Calculated properties

Ti2Ta2In [I4/mmm, No. 139] by r²SCAN -> abs(C_Q) for Ta 1064 MHz, highest nuclear quadrupole resonance frequency of tantalum 228 MHz, electric field gradient V_zz at In -7.24 ×10²¹ V/m², electric field gradient asymmetry η at the indium nucleus 0.00, abs(C_Q) for In 135 MHz, highest nuclear quadrupole resonance frequency of indium 22.5 MHz
Mg2CuN [Cmcm, No. 63] by r²SCAN -> L* 74, redness (a*) 8, b* (CIELAB color) 8, C* 11
Ba4Ca5 [I4/mmm, No. 139] by r²SCAN -> average partial charge on barium by Bader partitioning 0.53 e, average partial charge on calcium by Bader partitioning -0.43 e
ordered Mg0.2Zn0.8Cu [P4/mmm, No. 123] by r²SCAN -> real part of the dielectric function at 633 nm -12, optical dielectric constant (imaginary part, 633 nm) 2.0